Within r2SCAN, Y2Si5 in Cm is found to have an atomic volume of 19.9 Å³/atom. Within r2SCAN, CaMn4Fe3O12 (calcium manganese iron oxide) in Im-3 is found to have an atomic volume of 9.7 Å³/atom.